Calculated properties

According to r2SCAN+rVV10, ordered BaSe<sub>1.5</sub>S<sub>0.5</sub> (P1) has a first-neighbor distance r(Se–S) of 2.27 angstrom, a shortest Se–Se bond length of 2.42 angstrom, a first-neighbor distance r(Ba–Se) of 3.22 angstrom and a first-neighbor distance r(Ba–S) of 3.23 angstrom.
According to r²SCAN, BaY<sub>3</sub>Ir (P2<sub>1</sub>/m) has a first-neighbor distance r(Y–Ir) of 2.85 angstrom and a first-neighbor distance r(Ba–Y) of 3.65 angstrom.
According to r²SCAN, Ti<sub>2</sub>NbPt<sub>3</sub> (Imma) has a shortest Nb–Nb bond length of 2.74 angstrom, a first-neighbor distance r(Ti–Pt) of 2.76 angstrom and a first-neighbor distance r(Ti–Nb) of 2.80 angstrom.
At the r2SCAN+rVV10 level, Ga<sub>2</sub>GeBr<sub>6</sub>Cl<sub>2</sub> (P-3) shows a first-neighbor distance r(Ga–Cl) of 2.12 angstrom, a first-neighbor distance r(Ga–Br) of 2.37 angstrom and a first-neighbor distance r(Ge–Br) of 2.81 angstrom.